compound & space group & case & functional & remark & ω$_{max}$(Γ) [1/cm] \\
\hline
Ga$_{3}$InTe$_{3}$S & #156 & (0001) biaxial strain, ε = -2% & r2SCAN+D3(BJ) & without LO-TO splitting & 297 \\
Y3Ir2Zn & P4/mmm & - & MACE-MPA-0 (machine-learned potential) & without LO-TO splitting & 188 \\
SrBaAsI & #160 & (11$\bar{2}$0) biaxial strain, ε = +1.6% & HSE & without LO-TO splitting & 146 \\
Ag2CdSiS4 & Pmn21 & +1.6% biaxial strain in the (010) plane, other dimensions held & r²SCAN & without LO-TO splitting & 505 \\
Ga$_{2}$Zn$_{2}$ScSr & #164 & - & PET-OMat-S (machine-learned potential) & without LO-TO splitting & 209 \\
Ru$_{3}$AlTa & #63 & - & PET-MAD-S 1.6 (machine-learned potential) & without LO-TO splitting & 331 \\
Zr$_{3}$SeTe$_{5}$ & #156 & - & rVV10 & without LO-TO splitting & 217 \\
Mg2PbSnSe4 & Pmm2 & - & MACE-MPA-0 (machine-learned potential) & without LO-TO splitting & 216 \\